First-principles data

- reaction Ni(CH2CHCH2)(Cp)* → Ni(CH2CHCH)(Cp)* + H* on Al/Ni-terminated NiAl(110): harmonic transition-state theory on optB88-vdW//rev-vdW-DF2 (remark: the same calculation in rev-vdW-DF2 missed its lab check on barriers) 200 °C forward rate constant, log10(k/s⁻¹) 2.6, 300 °C forward rate constant, log10(k/s⁻¹) 4.2, 400 °C forward rate constant, log10(k/s⁻¹) 5.4, log10 of the reverse reaction rate per site in s⁻¹ at unit coverages and 300 °C -1.8, log10 of the reactive sticking probability at 300 °C -6.7